| formula | space group | case | theory | result |
|---|---|---|---|---|
| Hf4WC5 | R-3m | +2.4% uniaxial strain along [0001], other dimensions held | PBEsol | density of states within about 0.2 eV of the Fermi energy 0.193 states/eV per atom; energy difference ΔE with respect to the unstrained lattice 10.70 meV/atom; uniaxial tensile stress (negative in compression) 12.18 GPa |
| CdSn3O4 (cadmium tin oxide) | #221 | in the CdNi3O4 lattice | PW91 | density of states within about 0.2 eV of the Fermi energy 0.150 states/eV per atom |
| tetragonal BaFe2As2 | I4/mmm | +1.6% uniaxial strain along [001] | optB88-vdW | density of states within about 0.2 eV of the Fermi energy 0.648 states/eV per atom |
| ZrV3N4 (zirconium vanadium nitride) | #221 | in the Hf3ZrN4 lattice | LDA | density of states within about 0.2 eV of the Fermi energy 1.060 states/eV per atom; spin polarization around the Fermi energy 29.09 %; highest spin moment of any atom 0.573 μB |